Simulation summary

1. FeCo₃Ni₈ (10-10) surface (P-31m, No. 162), 7.4 Å slab: GAM (remark: doubtful: it includes the strain energy of another functional's geometry) γ_surf 2.5 J m-2
2. Y4BiAs2Se (P2/m), Ta substituting for Y (next to 3 As, 2 Bi and 1 Se), 1 in 16: PET-OMat-S (machine-learned potential) ΔE_sub 3.5 eV
3. YbNiC₂ (Amm2, No. 38), neutral vacancy on the C sublattice, 32-atom host supercell, chemical potentials taken from the elemental phases: PET-OMat-S (machine-learned potential) defect formation enthalpy ΔHf 1.4 eV
4. RbAgH₂Br₄ (010) surface (I222, No. 23), 12.1 Å slab: r2SCAN meta-GGA ionization potential 6.1 eV
5. RbBe4P3 (C2/m): HSE06 hybrid DFT computed band-gap energy 1.2 eV
6. Ti₃Ru₂Cu (P4/mmm, No. 123), Pd atom occupying a Cu lattice site, site fraction 1/4: r2SCAN meta-GGA ΔE_sub -0.9 eV
7. FrNa2Bi, (010) film, about 8 Å thick (on the ordered crystal's own axes), with Li for the outermost Na: HSE06 hybrid DFT conduction band minimum below the vacuum level 2.6 eV
8. CrMnAl₂ (110) surface (P4mm, No. 99), 4.1 Å slab: optB86b-vdW density of states within about 0.2 eV of the Fermi energy 1.100 states/eV per atom, DOS spin polarization near EF 15.12 %, largest local magnetic moment (spin contribution) 0.282 Bohr magnetons
9. hafnium diantimonide (HfSb₂) (I4/mcm, No. 140), (101) facet, 11.3 Å slab: DFT-LDA density of states within about 0.2 eV of the Fermi energy 0.447 states/eV per atom
10. YCd₂BiO₆ (R3, No. 146), neutral vacancy on the Bi sublattice, 40-atom host supercell, chemical potentials taken from the elemental phases: r2SCAN meta-GGA defect formation enthalpy ΔHf 11.3 eV
11. Ba2CaTaO6 (C2/m), K substituting for Ca, 1 in 4: optB88-vdW density of states within about 0.4 eV of the Fermi energy 0.902 states/eV per atom
12. Mg5Sc3 (Cmmm), Zr substituting for Sc (14-fold site), 1 in 12: TPSS (remark: doubtful: it includes the strain energy of another functional's geometry) ΔE_sub 0.3 eV
13. ScNb₂B₄ (010) surface (Immm, No. 71), 6.7 Å slab: DFT (PBEsol) density of states within about 0.2 eV of the Fermi energy 0.704 states/eV per atom
14. Cs₂CuMnCl₆ (100) surface (I4/mmm, No. 139), 14.4 Å slab: HSE06 hybrid DFT E_vac − EF 5.8 eV
15. Hf₃SiC (110) surface (Cmcm, No. 63), 9.7 Å slab: r2SCAN meta-GGA avg. NN distance rNN 2.303 Å, distance between the top and bottom atomic planes of the slab 8.611 Å, smallest interatomic separation 2.091 Å
16. ordered Ba₀.₅Sr₀.₅Au₂ (100) surface (Immm, No. 71), 9.5 Å slab: r2SCAN meta-GGA avg. NN distance rNN 2.942 Å, distance between the top and bottom atomic planes of the slab 7.109 Å, smallest interatomic separation 2.715 Å
17. MgCd2Sn2Se5 (Cm), neutral Se vacancy (next to 3 Cd and 3 Mg), 30-atom cell: rMS-RPBEl density of states within about 0.4 eV of the Fermi energy 0.055 states/eV per atom
18. Na3ScF6 (P21/c), Cl substituting for F (site 1 of 3), 1 in 24: r²SCAN+rVV10 ΔE_sub 2.6 eV
19. Ca₃YAu₄ (Im-3m, No. 229): AM05 density of states within about 0.4 eV of the Fermi energy 0.640 states/eV per atom
20. SrCu₂In₅ (001) surface (C2/m, No. 12), 12.1 Å slab: HSE06 hybrid DFT (remark: doubtful: it includes the strain energy of another functional's geometry) γ_surf 0.7 J m-2
21. RbVCl₆ (C2/m, No. 12): HSE06 hybrid DFT (remark: doubtful) hole eff. mass (directional harmonic avg.) 1.607 m₀
22. InGa₅P₆ (P-4m2, No. 115): r2SCAN meta-GGA unit-cell edge length a 3.900 Å, unit-cell parameter c 16.63 Å
23. LaPd₄Ag₂ (I4/mmm, No. 139), neutral vacancy on the La sublattice, 28-atom host supercell, chemical potentials taken from the elemental phases: HSE06 hybrid DFT (remark: doubtful: it includes the strain energy of another functional's geometry) defect formation enthalpy ΔHf 5.3 eV
24. Cr2Co (I4/mmm), (110) surface, 8.5 Å film: optB88-vdW density of states within about 0.2 eV of the Fermi energy 1.185 states/eV per atom
25. MgY₃O (R-3m, No. 166), Pb atom occupying a Mg lattice site, site fraction 1/7: r2SCAN meta-GGA ΔE_sub -1.4 eV
26. CaV₂O₅ (P2₁/m, No. 11), Cd atom occupying a vanadium lattice site, site fraction 1/8: HSE06 hybrid DFT computed maximum bandgap in the neighbourhood of the Fermi energy 2.243 eV, computed gap between the highest occupied and lowest unoccupied levels 2.243 eV, total magnetic moment per cell 1 Bohr magnetons, largest local magnetic moment (spin contribution) 0.774 Bohr magnetons
27. LaIn₃Bi₂ (001) surface (C2/c, No. 15), 13.8 Å slab: DFT (PBEsol) (remark: doubtful) density of states within about 0.2 eV of the Fermi energy 0.468 states/eV per atom
28. Ba4ZrTa3O12 (R-3m): BEEF-vdW computed band-gap energy 0.0 eV
29. Ca₂MgAl₃ (R-3m, No. 166), Sn atom occupying an Al lattice site, site fraction 1/24: TM (remark: doubtful: it includes the strain energy of another functional's geometry) ΔE_sub -0.7 eV
30. ordered Mg₀.₂Cd₀.₈S₀.₆Se₀.₄ (11-20) surface (R3m, No. 160), 8.3 Å slab: MS0 conduction band minimum below the vacuum level 3.9 eV
31. ordered Cd₀.₂₅Hg₀.₇₅Te (Amm2, No. 38), Bi atom occupying a Hg lattice site (site 1 of 2), site fraction 1/12: r²SCAN+D3(BJ)-ATM+SOC (remark: doubtful: it includes the strain energy of another functional's geometry) ΔE_sub 1.4 eV
32. NiPtAl (Pnma, No. 62): r2SCAN meta-GGA average distance between Pt and its 12 nearest neighbours 2.672 Å